Simulation summary

DFT-PBEsol run on TaSiC₂ (space group P3m1), Nb_{Ta} defect (site 1 of 4), 1 in 12 (remark: doubtful: the average over energy may be far from the value at the Fermi level itself, and can even change the other way) finished: DOS within ~0.4 eV of E_F = 0.248 states/eV per atom
PBE+D4 run on Zn3SSe2 (space group P3m1) finished: calculated E_g^dir = 1.266 eV
HSEsol run on SnGe₅(001) slab (space group C2/m), 10.7 Å film, hydrogen-capped finished: ionization energy = 5.00 eV
PBE+D3(BJ) run on HfZrAs2Br2 (space group P2/m), sheet, 1 layer finished: calculated band gap = 0.00 eV
optB88-vdW run on B₂NP(11-20) slab (space group R3m), 4.4 Å film finished: work function Φ = 5.68 eV
revPBE run on ordered Ta₀.₅Nb₀.₅Co₂ (space group P-3m1) (remark: doubtful: it includes the strain energy of another functional's geometry) finished: E_f = -0.17 eV/atom
DFT-PBE run on CoAg (space group R-3m), (11-20) surface, 4.0 Å film finished: DOS within ~0.2 eV of E_F = 1.046 states/eV per atom, spin polarization near the Fermi level = -69.84 %, largest atomic spin magnetic moment = 1.986 Bohr magnetons
DFT-PBE run on PdNiSi₂ (space group Pmc2₁) finished: E_f = -0.50 eV/atom